Calculated properties

When the neutral O interstitial (O_i) in Pb7S6Se2Sn in No. 2 (32-atom cell, chemical potentials of the pure elements) is calculated with r²SCAN, the formation energy is -0.3 eV.